| crystal | system | method | remark | base-10 logarithm of the high-pressure-limit probability of reaction per collision at 100 °C | base-10 logarithm of the high-pressure-limit probability of reaction per collision at 200 °C | base-10 logarithm of the high-pressure-limit probability of reaction per collision at 300 °C | base-10 logarithm of the high-pressure-limit probability of reaction per collision at 400 °C |
|---|---|---|---|---|---|---|---|
| gas-phase reaction NH3 + cyclo[OSiH2OSiH2OSiH2OSiH2] → NH2SiH2OSiH2OSiH2OSiH2OH | second reactant: a molecular model of a siloxane ring of four Si; surface modeled: silica | transition-state theory with Eckart tunneling on ωB97M-V//ωB97X-D3(BJ) | not checked against measurements | -21.8 | -18.1 | -15.7 | -14.0 |
| bimolecular gas-phase abstraction step OH + SiH<sub>2</sub>(CH<sub>3</sub>)<sub>2</sub> → H<sub>2</sub>O + SiH<sub>2</sub>(CH<sub>2</sub>)(CH<sub>3</sub>) | - | transition-state theory with Eckart tunneling on ωB97M-V//ωB97X-D3(BJ) | - | -3.6 | -3.5 | -3.4 | -3.3 |